Computed values

beta-Ga2O3 (C2/m), interstitial Ga, charge +3, on the Ga site with 6 O at 1.94 to 2.08 Å, atom: Ga with 4 O at 1.78 to 1.99 Å, part of the defect; HSE06 ΔSCF on r²SCAN geometries (remark: such values missed their lab check, which had only other elements); Ga 2p BE shift referenced to the mean over Ga sites in the pristine host 2.01 eV
InGaZnO4 in the amorphous state, Ga atom (with a share of the trapped electrons; neighbours O at 1.94, 2.00, 2.01 and 2.25 Å; nearest metal Ga at 3.10 Å; 1.8 Å from the defect) at an O vacancy (charge 0; the missing O was bonded to 1 In, 1 Ga and 1 Zn; nearest metals Ga at 1.8 Å, In at 2.1 Å, Zn at 2.4 Å, Ga at 2.8 Å and Ga at 3.2 Å); r²SCAN ΔSCF (remark: not checked against measurements; a learned potential made the glass; it may ionize in a larger cell); ΔBE(Ga 2p) relative to the Ga mean in the defect-free film -0.45 eV